Calculated properties

At the r²SCAN level, Pt<sub>7</sub>Fe<sub>8</sub>Sb (C2/m) (pair in the far arrangement) shows a shortest distance between the two Sb atoms of 4.717 Å.
According to r²SCAN, Cu<sub>4</sub>Mg<sub>2</sub>Si<sub>2</sub>S<sub>2</sub>SbTe<sub>5</sub> (P1) (short dopant–dopant distance) has a shortest distance between the two Sb atoms of 3.552 Å.
At the r²SCAN+D3(BJ) level, W<sub>3</sub>Ta<sub>3</sub>S<sub>6</sub>SbTe<sub>5</sub> (Cm) (pair in the far arrangement) shows a shortest distance between the two Sb atoms of 7.131 Å.